Ga2Al2As3Bi (R3m) by DFT (r2SCAN) (remark: doubtful) -> lattice thermal conductivity along the c axis at 300 K 6.914 W/(m K)
monoclinic Y6C3Se2S (C2/m), (001)-plane biaxial strain: +1% by mBEEF -> calculated band gap 0.36 eV
monoclinic Cu2ZnSiS2Te2 (C2), (001)-plane biaxial strain: +1.5% by vdW-DF-cx -> volume 22.6 Å³/atom
chalcopyrite ZnSnAs2 (I-42d), [001] axis strained uniaxially by -0.8% by DFT (PBEsol) -> lowest optical phonon at the zone centre (negative if imaginary) 58.69 cm⁻¹
tetragonal ZnNi2Si2 (I4/mmm) by PET-OMat-S (machine-learned potential) (remark: doubtful: the cell is unstable against strain in DFT) -> elastic constant C11 100.7 GPa, elastic constant C12 119.9 GPa, elastic constant C13 133.9 GPa, elastic constant C33 198.9 GPa, elastic constant C44 -13.95 GPa
Ni5Al (Cmmm), -4.5% uniaxial strain along [001] by DFT (PBEsol) -> calculated band gap 0.00 eV
orthorhombic Sb2OSe2 (Cmc21) by DFT (PBEsol) (remark: doubtful) -> mean electronic relative permittivity 19.51, long-wavelength refractive index (mean over directions) 4.417
tetragonal MgLaAg2Al (I-4m2), at the lattice parameters of MgLaCu2Al by hybrid DFT (HSE06) (remark: without LO-TO splitting) -> highest zone-center phonon frequency 314 cm-1